triclinic Nb4RuBa3LiO15(101) [P-1, triclinic]
functional: r2SCAN
remark: may be polar
γ_surf: 0.9 J m⁻²

cubic W5O12 [P213, cubic]
functional: HSE06
calculated smallest valence-to-conduction band separation at the same k-point: 1.50 eV
ρ_calc: 5.71 g/cm³
formation energy with respect to competing phases: 126 meV/atom

rhombohedral RhAlO3 [R-3, rhombohedral]
functional: r2SCAN
ρ_calc: 6.14 g/cm³
cohesive energy: 5.53 eV per atom

orthorhombic BO [Pnnm, orthorhombic]
functional: r2SCAN+rVV10
net spin moment: 0.0 μB/atom

rhombohedral ordered GaTe0.5Se0.5 [R3m, rhombohedral]
functional: r2SCAN+rVV10
ρ_calc: 5.23 g/cm³
formation energy with respect to competing phases: 33 meV/atom
cohesive energy: 3.33 eV per atom

Zn2HfO4 [Cc]
functional: r2SCAN
ρ_calc: 7.54 g/cm³
formation energy with respect to competing phases: 55 meV/atom
cohesive energy: 5.46 eV per atom

monoclinic NiZnCu2O5 [P2/m, monoclinic]
functional: r2SCAN+U
remark: the magnetic order is undecided
net spin moment: 0.1 μB/atom

Cu2MgO4 [Fd-3m]
functional: r2SCAN
E_form: -1.3 eV per atom

orthorhombic AlNi9Lu2 [Cmmm, orthorhombic]
functional: PBEsol+DMFT at 600 K with a fixed double counting, paramagnetic
paramagnetic DMFT band gap: 0.0 eV
ratio of the DMFT effective mass to the band mass: 1.50
Sommerfeld coefficient γ per formula unit from DMFT: 38.6 mJ/(mol K²)
largest equal-time local moment along one axis in DMFT: 1.04 μ_B
DMFT long-time local moment along one axis in the paramagnetic state, maximum over sites: 0.15 μ_B

stannite CuZn2InS4 [I-42m]
functional: HSE06
calculated smallest valence-to-conduction band separation at the same k-point: 2.05 eV

ScAl2N3 [P3m1]
functional: r2SCAN
E_form: -1.8 eV per atom

6H-MnCsF3
functional: r2SCAN+U
ρ_calc: 4.79 g/cm³
formation energy with respect to competing phases: -17 meV/atom

Zr2Be2SiB [P-62m]
functional: r2SCAN
ρ_calc: 5.04 g/cm³
cohesive energy: 5.67 eV per atom
Fermi-level density of states: 0.29 per eV per atom

TiTe2 [R-3m]
functional: r2SCAN+rVV10
E_form: -0.8 eV per atom
experiment: TiTe2 (P-3m1): formation enthalpy -50.9 kcal/mol

BiMo2O7 [Cmcm]
functional: r2SCAN+rVV10
E_form: -2.0 eV per atom

monoclinic AlCu3O6 [C2/m, monoclinic]
functional: r2SCAN
net spin moment: 0.0 μB/atom